First-principles data

At the r2SCAN + spin-orbit coupling level, mobile electrons in Hg4ZnTe5 (mercury zinc telluride) (R3m, #160) (remark: The undoped crystal's own electrons and holes change the coefficient by 10 μV/K or more up to 10¹⁸ per cm³ at 300 K, up to 10¹⁹ at 600 K and up to 10¹⁹ at 900 K, and the second set's often at heavier doping and lower temperature too. Those values hang on the overlap, and on giving electrons and holes the same relaxation time. r2SCAN can close a real gap) shows a thermoelectric power at 900 K and a carrier density of 1e+18 cm⁻³ of -65 uV/K, a thermoelectric power at 900 K and a carrier density of 1e+19 cm⁻³ of -88 uV/K and a thermoelectric power at 900 K and a carrier density of 1e+20 cm⁻³ of -65 uV/K.
According to HSE06 + spin-orbit coupling, electrons in Li8PtO6 (R-3) has a thermoelectric power at 900 K and a carrier density of 1e+18 cm⁻³ of -819 uV/K, a thermoelectric power at 900 K and a carrier density of 1e+19 cm⁻³ of -621 uV/K, a thermoelectric power at 900 K and a carrier density of 1e+20 cm⁻³ of -422 uV/K and a thermoelectric power at 900 K and a carrier density of 1e+21 cm⁻³ of -223 uV/K.
According to r2SCAN + spin-orbit coupling, electrons in CuTaO3 (Pnma) (remark: The undoped crystal's own electrons and holes change the coefficient by 10 μV/K or more up to 10¹⁹ per cm³ at 900 K, and the second set's often at heavier doping and lower temperature too. Those values hang on the gap, and on giving electrons and holes the same relaxation time. r2SCAN usually makes a gap too narrow. HSE06 gives these bands a gap of 2.03 eV) has a thermoelectric power at 900 K and a carrier density of 1e+18 cm⁻³ of -551 uV/K, a thermoelectric power at 900 K and a carrier density of 1e+19 cm⁻³ of -530 uV/K, a thermoelectric power at 900 K and a carrier density of 1e+20 cm⁻³ of -365 uV/K and a thermoelectric power at 900 K and a carrier density of 1e+21 cm⁻³ of -176 uV/K.
According to r2SCAN+U + spin-orbit coupling, electrons in Li2NiO3 (C2/m) has a thermoelectric power at 900 K and a carrier density of 1e+18 cm⁻³ of -830 uV/K, a thermoelectric power at 900 K and a carrier density of 1e+19 cm⁻³ of -634 uV/K, a thermoelectric power at 900 K and a carrier density of 1e+20 cm⁻³ of -437 uV/K and a thermoelectric power at 900 K and a carrier density of 1e+21 cm⁻³ of -247 uV/K.
According to HSE06 + spin-orbit coupling, holes in NaBS2 (R-3c, #167) has a thermoelectric power at 900 K and a carrier density of 1e+18 cm⁻³ of 691 uV/K, a thermoelectric power at 900 K and a carrier density of 1e+19 cm⁻³ of 493 uV/K, a thermoelectric power at 900 K and a carrier density of 1e+20 cm⁻³ of 298 uV/K and a thermoelectric power at 900 K and a carrier density of 1e+21 cm⁻³ of 121 uV/K.
At the HSE06 + spin-orbit coupling level, mobile electrons in ScSbSe3 (P21/m, #11) shows a thermoelectric power at 900 K and a carrier density of 1e+18 cm⁻³ of -599 uV/K, a thermoelectric power at 900 K and a carrier density of 1e+19 cm⁻³ of -423 uV/K, a thermoelectric power at 900 K and a carrier density of 1e+20 cm⁻³ of -229 uV/K and a thermoelectric power at 900 K and a carrier density of 1e+21 cm⁻³ of -90 uV/K.
According to r2SCAN + spin-orbit coupling, mobile electrons in Ba-Mg-Sn compound BaMg3Sn2 (C2/m, #12) (remark: The undoped crystal's own electrons and holes change the coefficient by 10 μV/K or more up to 10²¹ per cm³ at 300 K, up to 10²¹ at 600 K and up to 10²¹ at 900 K, and the second set's often at heavier doping and lower temperature too. Those values, of which some even have their sign reversed, hang on the overlap, and on giving electrons and holes the same relaxation time. r2SCAN can close a real gap. HSE06 gives these bands no gap) has a thermoelectric power at 900 K and a carrier density of 1e+18 cm⁻³ of 19 uV/K, a thermoelectric power at 900 K and a carrier density of 1e+19 cm⁻³ of 18 uV/K, a thermoelectric power at 900 K and a carrier density of 1e+20 cm⁻³ of 17 uV/K and a thermoelectric power at 900 K and a carrier density of 1e+21 cm⁻³ of -5 uV/K.
At the r2SCAN + spin-orbit coupling level, holes in Ti3Pt4Sb4 (titanium platinum antimonide) (I-42m, #121) (remark: The undoped crystal's own electrons and holes change the coefficient by 10 μV/K or more up to 10¹⁹ per cm³ at 900 K, and the second set's often at heavier doping and lower temperature too. Those values hang on the gap, and on giving electrons and holes the same relaxation time. HSE06 gives these bands a gap of 1.37 eV) shows a thermoelectric power at 900 K and a carrier density of 1e+18 cm⁻³ of 222 uV/K, a thermoelectric power at 900 K and a carrier density of 1e+19 cm⁻³ of 536 uV/K, a thermoelectric power at 900 K and a carrier density of 1e+20 cm⁻³ of 382 uV/K and a thermoelectric power at 900 K and a carrier density of 1e+21 cm⁻³ of 190 uV/K.
According to HSE06 + spin-orbit coupling, mobile electrons in CaGe4O9 (C2, #5) has a thermoelectric power at 900 K and a carrier density of 1e+18 cm⁻³ of -507 uV/K, a thermoelectric power at 900 K and a carrier density of 1e+19 cm⁻³ of -311 uV/K and a thermoelectric power at 900 K and a carrier density of 1e+20 cm⁻³ of -135 uV/K.
According to r2SCAN + spin-orbit coupling, mobile electrons in BiGaZrO5 (bismuth gallium zirconium oxide) (C2/c, #15) has a thermoelectric power at 900 K and a carrier density of 1e+18 cm⁻³ of -741 uV/K, a thermoelectric power at 900 K and a carrier density of 1e+19 cm⁻³ of -543 uV/K, a thermoelectric power at 900 K and a carrier density of 1e+20 cm⁻³ of -345 uV/K and a thermoelectric power at 900 K and a carrier density of 1e+21 cm⁻³ of -153 uV/K.
According to HSE06 + spin-orbit coupling, mobile electrons in Ba-Tl compound BaTl2 (P63/mmc, #194) has a thermoelectric power at 900 K and a carrier density of 1e+18 cm⁻³ of -37 uV/K, a thermoelectric power at 900 K and a carrier density of 1e+19 cm⁻³ of -39 uV/K, a thermoelectric power at 900 K and a carrier density of 1e+20 cm⁻³ of -50 uV/K and a thermoelectric power at 900 K and a carrier density of 1e+21 cm⁻³ of -83 uV/K.
According to HSE06 + spin-orbit coupling, mobile electrons in CaCuN (calcium copper nitride) (P42/mmc, #131) has a thermoelectric power at 900 K and a carrier density of 1e+18 cm⁻³ of -660 uV/K, a thermoelectric power at 900 K and a carrier density of 1e+19 cm⁻³ of -465 uV/K, a thermoelectric power at 900 K and a carrier density of 1e+20 cm⁻³ of -268 uV/K and a thermoelectric power at 900 K and a carrier density of 1e+21 cm⁻³ of -87 uV/K.
At the r2SCAN + spin-orbit coupling level, holes in luzonite Ga3AlAs4 shows a thermoelectric power at 900 K and a carrier density of 1e+18 cm⁻³ of 641 uV/K, a thermoelectric power at 900 K and a carrier density of 1e+19 cm⁻³ of 445 uV/K, a thermoelectric power at 900 K and a carrier density of 1e+20 cm⁻³ of 257 uV/K and a thermoelectric power at 900 K and a carrier density of 1e+21 cm⁻³ of 113 uV/K.
At the HSE06 + spin-orbit coupling level, holes in delafossite CuRhO2 (R-3m) shows a thermoelectric power at 900 K and a carrier density of 1e+18 cm⁻³ of 848 uV/K, a thermoelectric power at 900 K and a carrier density of 1e+19 cm⁻³ of 650 uV/K, a thermoelectric power at 900 K and a carrier density of 1e+20 cm⁻³ of 452 uV/K and a thermoelectric power at 900 K and a carrier density of 1e+21 cm⁻³ of 254 uV/K.
According to HSE06 + spin-orbit coupling, holes in MgBe2Te3 (magnesium beryllium telluride) (Cc, #9) has a thermoelectric power at 900 K and a carrier density of 1e+18 cm⁻³ of 625 uV/K, a thermoelectric power at 900 K and a carrier density of 1e+19 cm⁻³ of 427 uV/K, a thermoelectric power at 900 K and a carrier density of 1e+20 cm⁻³ of 238 uV/K and a thermoelectric power at 900 K and a carrier density of 1e+21 cm⁻³ of 89 uV/K.
According to HSE06 + spin-orbit coupling, holes in CaGa2TeO6 (C2/c) has a thermoelectric power at 900 K and a carrier density of 1e+18 cm⁻³ of 823 uV/K, a thermoelectric power at 900 K and a carrier density of 1e+19 cm⁻³ of 625 uV/K, a thermoelectric power at 900 K and a carrier density of 1e+20 cm⁻³ of 426 uV/K and a thermoelectric power at 900 K and a carrier density of 1e+21 cm⁻³ of 225 uV/K.